Calculated properties

Crystal; System; Method; Remark; Result
reaction Ir(chd)* → Ir(cyclo[CH2CHCHCHCHCH])* + H* on Ir(111); chd: 1,3-cyclohexadiene; rev-vdW-DF2; this method missed its lab check; barrier height from the adsorbed reactant to the transition state 0.57 eV
reaction CoCp(CO)* → Co(Cp)* + CO* on Al/Co-terminated CoAl(110); -; RPBE//rev-vdW-DF2; the top lies below the separated reactants or products; barrier height from the adsorbed reactant to the transition state -0.06 eV
NHNH* dissociation to NHN* + H* at the (321) surface of molybdenum; -; r²SCAN+rVV10//rev-vdW-DF2; the same calculation in rev-vdW-DF2 missed its lab check; "barrier height from the adsorbed reactant to the transition state 1.13 eV; E_TS relative to the gas-phase reactant -2.74 eV"
the reaction N2H4* → 2 NH2* on Ru(0001) precovered with 1.9 (Cp) per nm²; 1.59 nm² cell; rev-vdW-DF2; this method missed its lab check on clean surfaces' barriers; "barrier height from the adsorbed reactant to the transition state 0.33 eV; E_a,rev (from separately adsorbed products) 2.20 eV"